{"formula": "O-vacancy–F complex near the interface of SiO2 on the basal polar faces of 4H-SiC", "case": "2.6 Å into the amorphous SiO2 from interface 1, the Si face (0001) of 4H-SiC against SiO2", "xc": "r2SCAN", "remark": "one site in one model; not checked against measurements", "binding energy (positive if bound) relative to interstitial F 3.2 Å into the amorphous SiO2 (Fermi level at the VBM of 4H-SiC) [eV]": 4.70}